DFT results

[PBEsol] NdP5 (P21/m) (remark: doubtful: this method may have relaxed the cell to another structure than the given one): lattice constant a = 4.522 Å, lattice constant c = 5.511 Å, density = 4.442 g/cm³, mean distance to the nearest neighbour = 2.307 Å, β of the conventional cell = 109.6 °
[r2SCAN] VTi3C2N2 (No. 8): lattice constant a = 9.978 Å, lattice constant b = 2.993 Å, lattice constant c = 5.182 Å, density = 5.371 g/cm³, mean distance to the nearest neighbour = 2.089 Å, β of the conventional cell = 99.87 °
[r2SCAN] VTaO5 (No. 129), tin on the vanadium site, 1 in every 4 substituted: lattice constant a = 6.884 Å, lattice constant c = 3.978 Å, mean distance from the doped site to its 4 nearest neighbours = 1.924 Å, change in volume per atom = 1.952 %
[r2SCAN] MnCa2I6, tellurium on the iodine site in a sheet, 1 in every 24 substituted: lattice constant a = 7.628 Å, height between the outermost atoms = 3.510 Å, mean distance from the doped site to its 3 nearest neighbours = 2.978 Å, change in area per atom = 0.065 %
[r2SCAN] Co4FeZr (No. 216): lattice constant a = 6.737 Å
[r2SCAN] Ti2Ag (I4/mmm): lattice constant a = 2.933 Å, lattice constant c = 11.91 Å [measured: a = 2.96, c = 11.85 Å (MoSi2 type (C11b), converted to the accepted unit cell)]
[r2SCAN] Pd4LaCaGe2 (No. 187): lattice constant a = 4.369 Å, lattice constant c = 9.737 Å, density = 7.738 g/cm³, mean distance to the nearest neighbour = 2.701 Å, shortest distance between two atoms = 2.591 Å
[r2SCAN] Ga2CrNb6 (No. 157), germanium on the gallium site, 1 in every 6 substituted: lattice constant a = 7.251 Å, lattice constant c = 3.324 Å, mean distance from the doped site to its 9 nearest neighbours = 2.726 Å, change in volume per atom = -0.020 %
[r2SCAN] cubic BaSnO3 (Pm-3m), Rh substituting for Sn, 1 in 8: lattice constant a = 4.118 Å, mean distance from the doped site to its 6 nearest neighbours = 2.032 Å, change in volume per atom = -0.979 %
[r2SCAN] Sn3SeTe2 (No. 164), arsenic on the selenium site, 1 in every 4 substituted: lattice constant a = 4.394 Å, lattice constant c = 10.80 Å, mean distance from the doped site to its 6 nearest neighbours = 2.945 Å, change in volume per atom = -1.308 %
[r2SCAN] InIr2Nb2 (No. 127): lattice constant a = 7.707 Å, lattice constant c = 2.940 Å, density = 13.03 g/cm³, mean distance to the nearest neighbour = 2.744 Å, shortest distance between two atoms = 2.694 Å
[r2SCAN] B20 NiSi (P213), Bi substituting for Ni, 1 in 16: lattice constant a = 4.656 Å, mean distance from the doped site to its 7 nearest neighbours = 2.831 Å, change in volume per atom = 10.11 %
[r2SCAN+D3(BJ)] Sn2Ge2SSe7 (P1): lattice constant a = 3.691 Å, lattice constant b = 6.403 Å, lattice constant c = 12.85 Å
[HSE06] wadsleyite (Mg2SiO4) (No. 74), niobium on the silicon site, 1 in every 4 substituted: lattice constant a = 5.786 Å, lattice constant b = 11.75 Å, lattice constant c = 8.275 Å, mean distance from the doped site to its 4 nearest neighbours = 1.916 Å, change in volume per atom = 4.722 %
[r2SCAN] Au2Nb (No. 191), cadmium on the niobium site, 1 in every 9 substituted: lattice constant a = 4.676 Å, lattice constant c = 2.760 Å, mean distance from the doped site to its 14 nearest neighbours = 3.024 Å, change in volume per atom = 1.222 %
[PBEsol] UPS (No. 129): lattice constant a = 3.713 Å, lattice constant c = 7.767 Å [measured: a = 3.813, c = 7.981 Å (ZrSiS type)]